At the PBEsol level, Ta3PbS6 (P63/mcm) (remark: doubtful: it includes the strain energy of another functional's geometry) shows a formation energy of -1.13 eV/atom.

According to GLLB-SC, monoclinic HgCd5STe5 (Cm, #8) has a hole mass (harmonic mean over directions) of 0.199 m_e.

According to HSE06@PBE, trigonal ordered WS0.25Se1.75 (P3m1, #156) (-2% (0001) biaxial strain) has a calculated band gap of 1.20 eV.

According to HSE06@PBE, MgHgSeTe (R3m) (-3% uniaxial strain along [1-100]) has a calculated smallest direct gap of 0.885 eV.